First-principles data

| Formula | Space group | Functional | Calculated band gap [eV] | experiment |
|---|---|---|---|---|
| C36H34N2NiO6 | P-1 | HSE06 hybrid DFT | 2.66 | - |
| Zn2VO9P2 | I4cm | HSE06 hybrid DFT | 4.73 | - |
| PtNi | Pmmn | HSE06 hybrid DFT | 0.00 | Pt0.5Ni0.5 (alloy, disordered fcc, Fm-3m): band gap 0 eV (a metal, no gap) |
| K2InAs2 | C2/m | HSE06 hybrid DFT | 0.10 | - |
| Pd3NiTi2HfAs4 | Pm | r2SCAN meta-GGA | 0.00 | - |
| IrRbS2 | R-3m | HSE06 hybrid DFT | 2.28 | - |
| HfAg2RbCl8 | P-1 | r2SCAN+rVV10 | 0.00 | - |
| Cu4Ni7Co | P-3m1 | r2SCAN meta-GGA | 0.00 | - |